First-principles data

r2SCAN gives Ir₂MoSi (space group P4/mmm) an interband contribution to ε_2 at 3 eV of 25 and an interband contribution to ε_2 at 5 eV of 12.

r2SCAN predicts that TiNbMnFe (space group P4mm) has an interband contribution to ε_2 at 3 eV of 28 and an interband contribution to ε_2 at 5 eV of 14.

r2SCAN gives LuAuAl (space group P-62m) an interband contribution to ε_2 at 3 eV of 14 and an interband contribution to ε_2 at 5 eV of 7.1.

r2SCAN gives NaAuIn2 (space group Cmcm) an interband contribution to ε_2 at 0.5 eV of 65, an interband contribution to ε_2 at 0.75 eV of 39, an interband contribution to ε_2 at 1 eV of 35, an interband contribution to ε_2 at 1.25 eV of 32, an interband contribution to ε_2 at 1.5 eV of 27 and an interband contribution to ε_2 at 2 eV of 19.

r2SCAN predicts that Hf₂VZn (space group P4/mmm) has an interband contribution to ε_2 at 0.5 eV of 65, an interband contribution to ε_2 at 0.75 eV of 43, an interband contribution to ε_2 at 1 eV of 30, an interband contribution to ε_2 at 1.25 eV of 21, an interband contribution to ε_2 at 1.5 eV of 18 and an interband contribution to ε_2 at 2 eV of 21.

r2SCAN predicts that LaPdCuGe2 (space group I-4m2) has an interband contribution to ε_2 at 3 eV of 11 and an interband contribution to ε_2 at 5 eV of 9.1.

r2SCAN predicts that CaCo₂Ga₅ (space group Immm) has an interband contribution to ε_2 at 0.5 eV of 70, an interband contribution to ε_2 at 0.75 eV of 46, an interband contribution to ε_2 at 1 eV of 32, an interband contribution to ε_2 at 1.25 eV of 26, an interband contribution to ε_2 at 1.5 eV of 20 and an interband contribution to ε_2 at 2 eV of 15.

r2SCAN predicts that Y₂Ru (space group P6̄2m) has an interband contribution to ε_2 at 3 eV of 18 and an interband contribution to ε_2 at 5 eV of 4.9.

r2SCAN+rVV10 predicts that AgAuTe₂ (space group C2/m) has an interband contribution to ε_2 at 0.5 eV of 48, an interband contribution to ε_2 at 0.75 eV of 43, an interband contribution to ε_2 at 1 eV of 46, an interband contribution to ε_2 at 1.25 eV of 23, an interband contribution to ε_2 at 1.5 eV of 13 and an interband contribution to ε_2 at 2 eV of 13.

r2SCAN predicts that Cu₂O (space group P2₁/m) has an interband contribution to ε_2 at 0.5 eV of 3.7, an interband contribution to ε_2 at 0.75 eV of 3.5, an interband contribution to ε_2 at 1 eV of 4.6, an interband contribution to ε_2 at 1.25 eV of 5.4, an interband contribution to ε_2 at 1.5 eV of 6.0 and an interband contribution to ε_2 at 2 eV of 6.6.

r2SCAN gives SmCuSb2 (space group P4/nmm) an interband contribution to ε_2 at 3 eV of 18 and an interband contribution to ε_2 at 5 eV of 8.6.

r2SCAN predicts that GdMgZn₂ (space group Fm3̄m) has an interband contribution to ε_2 at 3 eV of 13 and an interband contribution to ε_2 at 5 eV of 5.5.